According to r2SCAN, a Ga vacancy decorated with 2 H atoms near the Al2O3/GaN(0001) interface (0.8 Å into the GaN from interface 1, the Ga face, (0001), of GaN against Al2O3) (remark: one site in one model; not checked against measurements) has a passivation reaction energy (negative if exothermic) exchanging atoms with H2 molecules (Fermi level at mid-gap of GaN) of -4.93 eV.
At the HSE06 level, an O dangling bond (backed by one Si) with added H near the interface of SiO2 on 3C-SiC(001) (3.6 Å into the amorphous SiO2 from interface 1) (remark: one site in one model; a lower structure may be missing; this method missed its lab check) shows a passivation reaction energy (negative if exothermic) exchanging atoms with H2 molecules (Fermi level at mid-gap of 3C-SiC) of -3.27 eV.
At the HISS level, a Se vacancy decorated with H near the amorphous Al2O3/monolayer WSe2 interface (1.6 Å into the monolayer WSe2 from interface 1) (remark: one site in one model; includes a wider rearrangement of the stack; the passivant doesn't stay bonded at the defect; the defect moves or rebonds away from this site; its depth differs with its charge; not checked against measurements) shows a passivation reaction energy (negative if exothermic) exchanging atoms with H2 molecules (Fermi level at mid-gap of monolayer WSe2) of -0.54 eV.
According to HSE06, a Si dangling bond (backed by three N) after H addition, near the Si3N4/GaN(1-100) interface (4.5 Å into the amorphous Si3N4 from interface 1) (remark: one site in one model; a lower structure may be missing; not checked against measurements) has a passivation reaction energy (negative if exothermic) exchanging atoms with H2 molecules (Fermi level at mid-gap of GaN) of 0.07 eV.
At the HSE06 level, V_O–2H complex near the interface of a-Al2O3 on a-SiO2 (1.2 Å into the amorphous Al2O3 from interface 1) (remark: one site in one model; includes a wider rearrangement of the stack; an unsure charge correction; a lower structure may be missing; not checked against measurements) shows a passivation reaction energy (negative if exothermic) exchanging atoms with H2 molecules (Fermi level at mid-gap of amorphous Al2O3) of 0.36 eV.
According to HSE06, N on As's site with added H near the interface of Al2O3 on As-terminated In0.5Ga0.5As(001) (3.8 Å into the In0.5Ga0.5As from interface 1, the upper As-terminated (001) face of In0.5Ga0.5As against Al2O3) (remark: one site in one model; not checked against measurements) has a passivation reaction energy (negative if exothermic) exchanging atoms with H2 molecules (Fermi level at mid-gap of In0.5Ga0.5As) of -0.75 eV.
At the HSE06 level, a Si vacancy with added 2 H near the interface of HfO2/SiO2 on Si(001) (3.0 Å into the Si from interface 1, the upper (001) face of Si against SiO2) (remark: one site in one model; a nearby site is lower; a lower state of another sort isn't counted; not checked against measurements) shows a passivation reaction energy (negative if exothermic) exchanging atoms with H2 molecules (Fermi level at mid-gap of Si) of -1.82 eV.
According to r2SCAN, C_O with added H near the a-HfO2/a-InGaZnO4 interface (0.9 Å into the amorphous InGaZnO4 from interface 1) (remark: one site in one model; includes a wider rearrangement of the stack; its depth differs with its charge; an unsure charge correction; not checked against measurements) has a passivation reaction energy (negative if exothermic) exchanging atoms with H2 molecules (Fermi level at mid-gap of amorphous InGaZnO4) of -1.37 eV.
At the r2SCAN level, W on Ga's site with added H near the interface of amorphous SiO2 on amorphous InGaZnO4 (model 2) (1.8 Å into the amorphous InGaZnO4 from interface 1) (remark: one site in one model; includes a wider rearrangement of the stack; an unsure charge correction; the passivant doesn't stay bonded at the defect; not checked against measurements) shows a passivation reaction energy (negative if exothermic) exchanging atoms with H2 molecules (Fermi level at mid-gap of amorphous InGaZnO4) of -1.08 eV.